Computed values

gallium mononitride (P63mc, #186), Li substituting for Ga at a c-type threading screw dislocation (TSD), [0001] Burgers vector, [0001] line, energetically preferred core among those found, defect–defect distance along the line 10.4 Å
functional: HSE06 on r2SCAN geometries
remark: the same calculation in r2SCAN missed its lab check in Si
binding energy to the dislocation (positive if they attract, Fermi level 1.36 eV above the valence band): 4.45 eV
binding energy to the dislocation (positive if they attract, Fermi level 3.07 eV above the valence band): 1.51 eV

HfO2 (Pca21), C on O's site next to C on O's site, charge -1, spin 1/2, on the O site with 4 Hf at a mean 2.18 Å and the O site with 4 Hf at a mean 2.18 Å, about C1 symmetry, nucleus: Hf with 5 O at 2.07 to 2.22 Å and 2 C at 2.14 to 2.18 Å, 2.18 Å from the atom with the most spin
functional: r2SCAN on HSE06 geometries
remark: hardly checked against measurements for such a metal; the electron may be partly the host's own; the orbital term is left out, and may be large; the isotropic part lacks core polarization
isotropic ¹⁷⁷Hf hyperfine coupling a: -12.6 MHz
axial ¹⁷⁷Hf hyperfine coupling b (A∥ = a + 2b): 0.41 MHz

gaseous MoO2HCl, name: chlorohydridodioxomolybdenum
functional: G0W0@ωB97X-D3(BJ)//ωB97X-D3(BJ)
remark: not checked against measurements
binding energy of occupied level 7 (counted from the highest, with levels of like energy grouped): 14.7 eV
binding energy of occupied level 8 (counted from the highest, with levels of like energy grouped): 14.8 eV
binding energy of occupied level 9 (counted from the highest, with levels of like energy grouped): 15.3 eV
binding energy of occupied level 10 (counted from the highest, with levels of like energy grouped): 15.6 eV
binding energy of occupied level 11 (counted from the highest, with levels of like energy grouped): 25.4 eV
binding energy of occupied level 12 (counted from the highest, with levels of like energy grouped): 29.0 eV

otherwise H-terminated Si(110), reaction SnH3* + H* → SnH2* + H2(g) (elimination from an adsorbed fragment; the group's H leaves with the other site's H) at two bonded surface atoms (Ge-SnH3 and Ge-H), 1.25 nm² surface cell
functional: RPBE//r2SCAN+rVV10
remark: not checked against measurements
reaction energy (to the separated products, at the best site found): 0.92 eV

wurtzite AlN (P63mc), Sb on N's site, charge +2, spin 1, about Cs symmetry, nucleus: Al with 3 N at 1.85 to 1.86 Å and 1 Sb at 2.44 Å, 2.44 Å from the atom with the most spin
functional: r2SCAN on HSE06 geometries
remark: the isotropic part lacks core polarization
isotropic ²⁷Al hyperfine coupling a: -7.84 MHz
axial ²⁷Al hyperfine coupling b (A∥ = a + 2b): 1.42 MHz

decomposition of SiH3CH3* to SiH2CH3* + H* over Co/Si-terminated CoSi(100) in the presence of coadsorbed PF3 (4.3 nm⁻²), 1.17 nm² surface supercell
functional: harmonic transition-state theory on r2SCAN+rVV10//rev-vdW-DF2
remark: the same calculation in rev-vdW-DF2 missed its lab check on clean surfaces' barriers; the slab's lower magnetic state isn't used
log10 of the forward rate constant in s⁻¹ (200 °C): 11.4
log10 of the forward rate constant in s⁻¹ (300 °C): 11.7
log10 of the forward rate constant in s⁻¹ (400 °C): 11.8
log10 of the backward rate constant in s⁻¹ (300 °C, per site at unit coverages): 11.8
log10 of the reaction probability per collision from the gas (300 °C, if the layer doesn't block it): 0.0

the product complex of the gas-phase ligand exchange SnCl2 + Ga(CH3)3 → Sn(CH3)Cl + Ga(CH3)2Cl, singlet
functional: PW6B95-D3(BJ)//ωB97X-D3(BJ)
remark: not checked against measurements
enthalpy at 298 K relative to the separated reactants: -102.8 kJ/mol

ferroelectric Pca2_1 ZrO2(111) film sandwiched between Ru(0001) electrodes under short-circuit conditions, 6 cation planes thick, hcp Ru strained to fit the film, abrupt single-domain model, polarization counted from cubic fluorite, with 1/2 N added for each outermost cation at its top interface, polarized toward the top interface, planes counted from the interface that the polarization points away from
functional: r2SCAN+rVV10
remark: not checked against measurements
mean cation Bader charge in cation plane 1: 2.58 e
mean cation Bader charge in cation plane 2: 2.68 e
mean cation Bader charge in cation plane 3: 2.68 e
mean cation Bader charge in cation plane 4: 2.68 e
mean cation Bader charge in cation plane 5: 2.68 e
mean cation Bader charge in cation plane 6: 2.58 e

subsurface interstitial S under the Ni/Si-terminated NiSi(010) surface, axes b < a < c, 1.7 S atoms/nm², most stable site up to 2.15 Å deep
functional: r2SCAN+rVV10 on rescaled rev-vdW-DF2 geometries
remark: the same calculation in rev-vdW-DF2 missed its lab check on pure metals; metastable, as a structure with a displaced host atom lies over 1 eV lower
absorption energy (S taken from gaseous H2S minus H2, negative if exothermic): 2.58 eV
energy relative to S on the surface: 4.60 eV

isolated In adatom on Ag(111) at an A step (square microfacet)
functional: transition-state theory on PBEsol with r2SCAN+rVV10's prefactor
remark: the same calculation in r2SCAN+rVV10 missed its lab check on barriers
rate per path of hopping along the step's foot (25 °C): 2.6e+08 s⁻¹
rate per path of hopping along the step's foot (100 °C): 1.5e+09 s⁻¹
rate per path of hopping along the step's foot (250 °C): 1.2e+10 s⁻¹
rate per path of hopping along the step's foot (400 °C): 3.7e+10 s⁻¹

Cu monomer on Al(111) with a quarter of the first-layer atoms replaced by Si
functional: RPBE
remark: the same calculation in r2SCAN+rVV10 missed its lab check on metal adatoms; the adatom is metastable, as it's lower once it enters or rearranges the surface; it's partly embedded in the top layer; the added element's arrangement is assumed
adsorption energy from the free atom (negative if bound): -2.700 eV

Mo diffusion along the coincidence interface of Ru(0001) with Si-terminated 3C-SiC(111), surface cell ratio 4:3, misorientation 30°, ε1 = 1.4% and ε2 = 1.4% in SiC
functional: RPBE
remark: the same calculation in r2SCAN missed its lab check; an idealized interface
segregation energy from its most stable site in bulk Ru (negative if bound): -0.37 eV